DFT results

- In2SnPb (space group I-4m2, tetragonal): DFT (LDA) volume 26 Å3/atom